SrTiO3 in the amorphous state, reaction Sr-O + H2O → Sr-OH + H-O of one molecule with one Sr-O bond, at one 2.41 Å bond picked for a low product, with the attacked Sr bonded to 7 O, and the leaving O to 1 Ti and 3 Sr at angles of 98°, 112° and 116° to the bond, at the transition state by r2SCAN+rVV10 (remark: a learned potential made the glass; other bonds change too; the attacked bond doesn't fully break) → partial charge of the attacked strontium from Bader analysis 1.63 e, Bader charge on the leaving O atom -1.33 e, QTAIM charge of the molecule's O atom -1.39 e, net Bader charge on the transferring H 0.60 e